Simulation summary

DFT-r2SCAN predicts that Rb2K2CdP2 (R-3m) has an electron band mass of 0.28 m₀.
DFT-r2SCAN gives CdPb3Sn2Se4Te2 (C2) an electron band mass of 0.23 m₀.
DFT-PBEsol predicts that Rb4ZnSb2 (R-3m) has an electron band mass of 0.23 m₀.
DFT-PBEsol predicts that SnC7 (P-43m) has an electron band mass of 0.48 m₀.
HISS+SOC predicts that Mg2CdHgSe4 (I-4) has an electron band mass of 0.17 m₀.
r2SCAN+rVV10 predicts that Mg3ZnS3Te (Pm) has an electron band mass of 0.24 m₀.
rev-vdW-DF2 predicts that Mo3S5Te (Cm) has an electron band mass of 0.75 m₀.
MS2 gives Ca2AuP (Fm-3m) (remark: doubtful) an electron band mass of 0.16 m₀.
HSE12 gives KLi2Sb (Fm-3m) an electron band mass of 0.43 m₀.
DFT-PBEsol gives SrBaTi2N4 (P4mm) (remark: doubtful) an electron band mass of 0.22 m₀.
DFT (LDA) gives RbCdYBr6 (P312) an electron band mass of 0.52 m₀.
DFT (LDA) predicts that Ca2SiGeO6 (Pmc21) has an electron band mass of 0.45 m₀.
DFT-PBEsol predicts that In2Al4AsP3Sb2 (C2) has an electron band mass of 0.11 m₀.
TASK predicts that Al2TeSe4 (I4/m) has an electron band mass of 0.70 m₀.
EV93 predicts that Ca2LaFeO6 (Fm-3m) (remark: not the ground state) has an electron band mass of 1.11 m₀.
DFT-r2SCAN predicts that Ba2CaSe3 (P-3m1) has an electron band mass of 0.42 m₀.